Q: What does HSE06-D3(BJ)//r2SCAN+rVV10 give for the reaction LaBr* + Cl* + HBr(g) → LaBr2* + HCl(g) at a top La atom (originally bonded to 8 Cl) on LaCl₃(10-10) (1.96 nm² surface cell) (remark: not checked against measurements)?
A: The energy change on ligand uptake is -0.14 eV.